First-principles data

r²SCAN+rVV10 run on Th3PaC4 (C2/m) finished: calculated electronic band gap = 0.00 eV